DFT results

| Crystal | Space group | Method | Volume per atom [Å^3/atom] |
|---|---|---|---|
| copper germanium sulphide (Cu2GeS3) | #157 | r2SCAN meta-GGA | 18 |